r2SCAN, against HSE06's band edges run on tetragonal Pb3O4, Mg_i finished: donor ionisation energy (E_C − E_D) = 0.48 eV, ionization energy of the deepest defect level, measured from the nearer band edge = 0.48 eV
r2SCAN, against HSE06's band edges run on Mg7Al22O40 (space group Cm), Na_i finished: donor ionisation energy (E_C − E_D) = 0.85 eV, ionization energy of the deepest defect level, measured from the nearer band edge = 0.85 eV, acceptor transition level relative to the valence band maximum = 4.74 eV
r2SCAN, against HSE06's band edges run on zinc blende MgS, N_S finished: donor ionisation energy (E_C − E_D) = 3.94 eV, acceptor transition level relative to the valence band maximum = 1.37 eV, ionization energy of the deepest defect level, measured from the nearer band edge = 1.37 eV, defect emission peak energy = 2.25 eV, classical capture barrier = 1.39 eV
r2SCAN, against HSE06's band edges run on alpha-Al2O3, N_O finished: donor ionisation energy (E_C − E_D) = 6.69 eV, ionization energy of the deepest defect level, measured from the nearer band edge = 3.16 eV, acceptor transition level relative to the valence band maximum = 3.16 eV, classical capture barrier = 2.30 eV, peak position of the acceptor luminescence band = 3.56 eV